crystal  symmetry  system  method  remark  result
cuprite (dicopper oxide)  -  N-on-O substitution, chemical potentials referenced to the elemental phases  HSE06  not checked against measurements  E_form (E_F at midgap) 2.84 eV; defect charge state q (E_F at midgap) -1 e; formation energy E_f of the defect with charge +1 for a Fermi level at the top of the valence band 3.07 eV; formation energy E_f of the defect with charge 0 for a Fermi level at the top of the valence band 3.25 eV; formation energy E_f of the defect with charge -1 for a Fermi level at the top of the valence band 3.85 eV
hafnium zirconate  #4  Al-on-Zr substitution, ordered alloy, chemical potentials referenced to the elemental phases  rev-vdW-DF2 with HSE06 band edges  not checked against measurements  E_form (E_F at midgap) 3.06 eV; defect charge state q (E_F at midgap) -1 e